Formula, Symmetry, Case, Theory, Remark, Result
NbRe3, "Cmmm, no. 65", -, LDA, -, density of states within about 0.2 eV of the Fermi level 1.000 states/eV per atom; mean Fermi velocity 5.099 10⁵ m/s
Au3Cd, "Pm-3m, no. 221", under an applied pressure of 12 GPa, AM05, -, density of states within about 0.2 eV of the Fermi level 0.295 states/eV per atom
NbMo3, R-3m, -, GGA-PBEsol, -, "density of states within about 0.2 eV of the Fermi level 0.488 states/eV per atom; mean Fermi velocity 7.509 10⁵ m/s; Drude plasma energy (mean over directions) 7.575 eV; Drude plasma energy (in the basal plane) 7.478 eV; Drude plasma energy (along c) 7.766 eV; resistivity times mean free path, ρλ (mean over directions) 7.976 10⁻¹⁶ Ω m²"
ordered MnS0.5Se0.5, "P-6m2, no. 187", under an applied pressure of 4 GPa, PBE+D2, -, density of states within about 0.2 eV of the Fermi level 0.710 states/eV per atom; mean Fermi velocity 3.090 10⁵ m/s; spin polarisation near the Fermi level -23.17 %; largest spin moment on one atom 1.985 μB
W6AlSi, "Pm-3, no. 200", -, LDA, -, density of states within about 0.2 eV of the Fermi level 0.460 states/eV per atom
SnGeN2, I-42d, -, GGA-PBEsol, doubtful, density of states within about 0.2 eV of the Fermi level 0.029 states/eV per atom
TaVSe5, "I4mm, no. 107", under an applied pressure of 6 GPa, LDA, -, density of states within about 0.2 eV of the Fermi level 0.611 states/eV per atom
IrPt2NiSi2, "R-3m, no. 166", -, GGA-PBE, -, density of states within about 0.2 eV of the Fermi level 0.600 states/eV per atom
TiNi2Sn, "Fm-3m, no. 225", -, r²SCAN, -, density of states within about 0.2 eV of the Fermi level 0.607 states/eV per atom; mean Fermi velocity 3.332 10⁵ m/s
MoNbSe4, "P-6m2, no. 187", under an applied pressure of 2 GPa, PBE+rVV10L, -, density of states within about 0.2 eV of the Fermi level 0.451 states/eV per atom
TaNbW2, P2/m, -, AM05, -, density of states within about 0.2 eV of the Fermi level 0.683 states/eV per atom; mean Fermi velocity 5.919 10⁵ m/s
PtNiSi, "F-43m, no. 216", -, r²SCAN, -, density of states within about 0.2 eV of the Fermi level 0.583 states/eV per atom; mean Fermi velocity 7.006 10⁵ m/s